DFT-PBEsol run on C14 NbCo2 [P63/mmc] finished: density of states within about 0.4 eV of the Fermi level = 1.466 states/eV per atom, spin polarisation near the Fermi level = -5.59 %, largest spin moment on one atom = 0.502 μB
DFT (LDA) run on B2 TiRu [Pm-3m] finished: density of states within about 0.4 eV of the Fermi level = 0.312 states/eV per atom
DFT-r2SCAN run on Fe6Pt2PdNi [P4mm], Ga substituting for Pt (site 2 of 2), 25% Ga finished: density of states within about 0.4 eV of the Fermi level = 0.679 states/eV per atom, spin polarisation near the Fermi level = -59.70 %, net spin moment of the cell = 38.47 μB, largest spin moment on one atom = 3.178 μB
r²SCAN+rVV10 run on Nb2PtGa3 [P63/mmc], neutral Pt vacancy, 36-atom cell finished: density of states within about 0.4 eV of the Fermi level = 0.380 states/eV per atom
DFT-r2SCAN run on tetragonal HfRuNiSi2 [I-4m2], neutral Ru antisite on the Hf site, supercell size: 25 atoms finished: density of states within about 0.4 eV of the Fermi level = 0.473 states/eV per atom
DFT-PBEsol run on orthorhombic EuPd5 [Cmmm] finished: density of states within about 0.4 eV of the Fermi level = 2.129 states/eV per atom, spin polarisation near the Fermi level = 63.48 %, largest spin moment on one atom = 6.405 μB
DFT-r2SCAN run on tetragonal Mg2Au9Ag [P4/mmm], neutral native Ag interstitial, supercell size: 48 atoms finished: density of states within about 0.4 eV of the Fermi level = 0.277 states/eV per atom
r²SCAN+rVV10 run on trigonal Co2Al2Si [P-3m1], In on the Al site, 1-in-12 replacement finished: density of states within about 0.4 eV of the Fermi level = 0.567 states/eV per atom
OFR2 run on tetragonal WCoNi2 [I4/mmm], Cu on the Ni site, 1-in-18 replacement finished: density of states within about 0.4 eV of the Fermi level = 0.884 states/eV per atom
DFT-r2SCAN run on monoclinic Sn2GeTeSe3 [Cm] finished: density of states within about 0.4 eV of the Fermi level = 0.330 states/eV per atom, highest zone-centre vibration of the computed cell = 191.7 cm⁻¹, energy of mixing from Sn2GeTe4 and Sn2GeSe4 in the C2/m structure = 11.42 meV/atom
DFT-PBEsol run on tetragonal U2Pt2In [P42/mnm] finished: density of states within about 0.4 eV of the Fermi level = 2.064 states/eV per atom, spin polarisation near the Fermi level = 45.64 %, largest spin moment on one atom = 1.507 μB
DFT-HSE06 run on tetragonal Ca2Zn3Ga4Sn [P-4m2], neutral Sn antisite on the Ca site, supercell size: 30 atoms finished: density of states within about 0.4 eV of the Fermi level = 0.203 states/eV per atom